DFT results

Task: estimate the DFT-r2SCAN result for Ca₃TeSe₂ (space group P3̄m1, no. 164).
Answer: density 3.99 g cm⁻³, decomposition energy ΔEd (compound minus competing phases) 18 meV/atom and E_coh per atom 4.44 eV per atom

Q: What does DFT-r2SCAN give for Sr2LaScO5 (space group C2)?
A: The density is 5.22 g cm⁻³ and the decomposition energy ΔEd (compound minus competing phases) is 39 meV/atom.

Q: What does r2SCAN+U give for Ti₂WO₆ (space group P4̄2₁m, no. 113)?
A: The density is 6.38 g cm⁻³ and the density of states at the Fermi energy is 0.015 per eV per atom.

Q: What does DFT-r2SCAN give for CaSc₂Ni (space group P4/nmm, no. 129)?
A: The density is 3.07 g cm⁻³, the decomposition energy ΔEd (compound minus competing phases) is 90 meV/atom, the E_coh per atom is 3.86 eV per atom and the density of states at the Fermi energy is 0.77 per eV per atom.

Q: What does DFT-r2SCAN give for HfNbCu₂ (space group R3m, no. 160)?
A: The density is 10.68 g cm⁻³, the decomposition energy ΔEd (compound minus competing phases) is 72 meV/atom, the E_coh per atom is 5.21 eV per atom and the density of states at the Fermi energy is 0.91 per eV per atom.

Experimentally, Nb2S3 (phase not stated) has a density of 6 g/cm³ (x-ray).
Task: estimate the r2SCAN+rVV10 result for Nb2S3 (space group Pnnm).
Answer: density 5.18 g cm⁻³, E_coh per atom 5.91 eV per atom and density of states at the Fermi energy 0.102 per eV per atom

Task: estimate the r2SCAN+rVV10 result for Sn₃NbTe₅ (space group P1, no. 1).
Answer: density 6.41 g cm⁻³, decomposition energy ΔEd (compound minus competing phases) 48 meV/atom, E_coh per atom 3.62 eV per atom and density of states at the Fermi energy 0.40 per eV per atom

Q: What does DFT-r2SCAN give for Ta5N3 (space group Cmc21)?
A: The density is 15.36 g cm⁻³, the decomposition energy ΔEd (compound minus competing phases) is 39 meV/atom, the E_coh per atom is 7.85 eV per atom and the density of states at the Fermi energy is 0.32 per eV per atom.